{"compound": "adsorbate-free rutile TiO2(110)", "system": "reaction AlMe3 → AlMe2* + Me* (dissociative adsorption), slab model with a 1.15 nm² lateral cell", "method": "HSE06-D3(BJ)//r²SCAN+rVV10", "remark": "not checked against measurements; other bonds change too; sensitive to the slab's thickness", "reaction energy (from the separated reactants to the product) [eV]": -2.10}
{"compound": "the reaction SiF2CH3* → SiFCH3* + F* on Si-terminated ZrSi2(021) (axes c < a < b)", "method": "RPBE//rev-vdW-DF2", "remark": "not checked against measurements", "reaction energy (each species adsorbed separately) [eV]": 0.08}
{"compound": "SiH3CH3* → SiH2CH3* + H* step on Ni/Si-terminated NiSi(111) carrying 1.3 preadsorbed N,N'-diisopropylacetamidinate (iPr-amd) ligands per nm²", "system": "1.54 nm² cell, iPr-amd: N,N'-diisopropylacetamidinate", "method": "rev-vdW-DF2", "remark": "not checked against measurements; an adsorbed state may be short-lived", "reaction energy (each species adsorbed separately) [eV]": -0.94}
{"compound": "sp²-bonded amorphous phase of BN", "system": "reaction B-N + HCl → B-Cl + H-N of one molecule with one B-N bond, single 1.45 Å bond picked for low TS energy, attacked B 3-fold coordinated by N, leaving N 3-fold coordinated by B with its other bonds at 112° and 115° to this one", "method": "rev-vdW-DF2 on r²SCAN+rVV10 geometries", "remark": "the same calculation in r2SCAN+rVV10 missed its lab check on reaction energies; the glass is a bond-switching model; the molecule falls apart with next to no barrier; the attacked bond doesn't fully break", "reaction energy (from the free gas and the empty glass, negative if favourable) [eV]": -0.98}
{"compound": "the reaction Si2H6* → 2 SiH3* on Co/Si-terminated CoSi(100) precovered with 4.3 PF3 per nm²", "system": "1.17 nm² cell", "method": "optB88-vdW//rev-vdW-DF2", "remark": "not checked against measurements", "reaction energy (each species adsorbed separately) [eV]": -0.46}
{"compound": "the reaction MoF2* → MoF* + F* on Mo/Si-terminated tetragonal MoSi2(110)", "method": "RPBE//rev-vdW-DF2", "remark": "this method puts whole depositions too far uphill", "reaction energy (each species adsorbed separately) [eV]": 0.07}
{"compound": "the reaction CH2C(CH2)NCCH2* → CH2CNCCH2* + CH2* on Co/Si-terminated CoSi2(110)", "method": "optB88-vdW//rev-vdW-DF2", "remark": "not checked against measurements", "reaction energy (each species adsorbed separately) [eV]": -0.13}
{"compound": "SiHBr3* → SiBr3* + H* on the Si-terminated Mo5Si3(110) surface", "method": "r²SCAN+rVV10//rev-vdW-DF2", "remark": "not checked against measurements", "reaction energy (each species adsorbed separately) [eV]": -1.22}